Calculated properties

Within DD-PBE0 on HSE06 geometries, an oxygen–hydrogen defect pair (O<sub>As</sub>–H<sub>i</sub>) in ZB GaAs (charge +1, spin 1/2, about Cs symmetry, nucleus: As with 4 Ga at 2.45 Å, 6.09 Å from the atom with the most spin, mean of 2 alike) (remark: this charge is never the stable one; the isotropic part lacks core polarization) is found to have a Fermi contact hyperfine constant of ⁷⁵As of 33.3 MHz and a ⁷⁵As anisotropic hyperfine constant b (A∥ = a + 2b) of 6.28 MHz.